With PBEsol, we obtain for a (11-20) slab of MgCdZn2Te4 (P3m1, No. 156) (8.8 Å slab) a theoretical E_g of 2.06 eV.
Calculations on ordered HgSe0.5Te0.5 (I-42m, No. 121) with r²SCANh yield a theoretical E_g of 0.19 eV.
Calculations on the (100) surface of Cd4HgSeTe4 (Imm2) (4.5 Å film) with r2SCAN yield a theoretical E_g of 2.14 eV.
With HSE06, we obtain for a (11-20) slab of SrInAlGe2 (P3m1, No. 156) (4.4 Å slab) a theoretical E_g of 0.88 eV.